DFT results

Q: What does vdW-DF2 give for W replacing Mo in 2H-MoS$_{2}$ (under +1.5% of biaxial strain in the (0001) plane, 1 in 8) (remark: doubtful: it relaxed to a cell whose proportions differ from the given one's by over 8%)?
A: The substitution energy is 0.2 eV.

Q: What does r2SCAN meta-GGA give for Fe replacing Pt in Al$_{3}$CuPt [P3m1] (under +2% of biaxial strain in the (0001) plane, 1 in 9) (remark: doubtful)?
A: The substitution energy is 2.0 eV.

Task: estimate the DFT (PBEsol) result for vanadium replacing Cr in a sheet of Mn$_{2}$CrO$_{6}$ (1 in 4) (remark: doubtful: it includes the strain energy of another functional's geometry).
Answer: substitution energy -1.8 eV

Q: What does LAK give for W replacing Zr in ordered Zr$_{0.25}$Ti$_{0.75}$Si [Pm] (1 in 4) (remark: doubtful: it includes the strain energy of another functional's geometry)?
A: The substitution energy is 2.0 eV.

Q: What does DFT (PBE) give for Al replacing Cd in chalcopyrite CdSiAs$_{2}$ [I$\bar{4}$2d] (1 in 8)?
A: The substitution energy is 0.4 eV.

Task: estimate the DFT (PBEsol) result for Bi replacing Pb in PbAu$_{2}$Ca$_{2}$ [P4/mbm] (1 in 6).
Answer: substitution energy -0.4 eV

Q: What does SevenNet-l3i5 (machine-learned potential) give for C replacing P (site 3 of 6) in Ga$_{5}$BP$_{6}$ [P3m1] (1 in 18)?
A: The substitution energy is 1.9 eV.

Task: estimate the r2SCAN meta-GGA result for Ti substituting for W in W2MoN3 [P-6m2] (1 in 8).
Answer: substitution energy -4.5 eV

Task: estimate the PET-OMat-S (machine-learned potential) result for Ga substituting for Si in GeSiS4 [I-4] (1 in 5).
Answer: substitution energy 0.9 eV

Task: estimate the PET-MAD-S 1.6 (machine-learned potential) result for In replacing Si in ordered Sn$_{0.5}$Si$_{0.5}$C [R3m] (1 in 7).
Answer: substitution energy 2.0 eV

Q: What does r2SCAN+D3(BJ)-ATM give for Ti substituting for Sc in ScCuSi [P31m] (1 in 9) (remark: doubtful: it includes the strain energy of another functional's geometry)?
A: The substitution energy is 0.6 eV.

Task: estimate the revTPSS result for La replacing Sr in Al$_{4}$Sr [I4/mmm] (1 in 5) (remark: doubtful: it includes the strain energy of another functional's geometry).
Answer: substitution energy -0.6 eV